When Mg2TiO4 in I-42d is calculated with SevenNet-l3i5 (machine-learned potential), the ΔH_f is -2.84 eV atom⁻¹. When Mg2TiO4 (Fd-3m) is measured, the formation enthalpy is -2164 kJ/mol, or -3.2046 eV/atom (298 K).
We ran DFT-PBEsol on Li3VO4 in P2/c and found that its m_e* is 3.27 mₑ.
When Pb2CaB2Se6 in C2/m is calculated with DFT-PBEsol, the volume per atom is 25.4 Å³ per atom.
When Be2Hg2ZnTe5 in I-4m2 is calculated with MACE-MPA-0 (machine-learned potential), the incompressibility is 47 GPa.
We ran BLYP on Na2LaYS4 in P2/m (remark: doubtful: it includes the strain energy of another functional's geometry) and found that its ΔH_f is -2.07 eV atom⁻¹.
When Ba4NiTaO8 in Cmmm is calculated with DFT-PBEsol, the volume per atom is 15.1 Å³ per atom.
We ran SOGGA on CrSiO3 in Pmma (on the lattice of ZnSiO3) and found that its m_e* is 0.60 mₑ.
We ran DFT-PBEsol on Co4IrNiAl6 in P4mm and found that its ΔH_f is -0.67 eV atom⁻¹.
We ran DD-r2SCANH on rock-salt TlCl in Fm-3m (-1% biaxial strain in the (110) plane) and found that its calculated smallest direct gap is 3.558 eV. In the lab, unstrained TlCl (Pm-3m) shows a smallest direct gap of 3.42 eV.
When CS2 in P42/mnm is calculated with r2SCAN+rVV10 (remark: doubtful), the m_e* is 1.14 mₑ.
We ran WC on ordered Mg0.5Cd0.5Te in Amm2 and found that its directionally averaged hole effective mass (harmonic mean) is 0.341 mₑ.
We ran HSE06+D3(BJ) on C2H6Cl5TaSe in Cmc21 and found that its calculated smallest direct gap is 3.246 eV and its directionally averaged hole effective mass (harmonic mean) is 3.997 mₑ.
We ran hybrid DFT (HSE06) on SbB3N2P2 in P3m1 and found that its calculated band gap E_g is 0.00 eV.
We ran PBEsol+DMFT on YMnNiP2 in I-4m2 and found that its long-time d-shell moment in the paramagnet (maximum over sites) is 0.910 Bohr magnetons, its largest instantaneous d-shell moment m_inst is 2.048 Bohr magnetons and its effective mass enhancement is 1.827.
We ran hybrid DFT (HSE06) on lead disulfide (PbS2) in Pnma and found that its calculated band gap E_g is 0.98 eV.
We ran DFT-PBEsol on Ti3Ni4 in I4/mmm and found that its density of states N(E) averaged over approximately E_F ± 0.2 eV is 1.074 states/eV per atom, its shear modulus (VRH average) is 34.02 GPa, its Young's modulus (Voigt–Reuss–Hill average) is 95.56 GPa, its c11 is 176.3 GPa, its c12 is 174.1 GPa and its c13 is 132.6 GPa.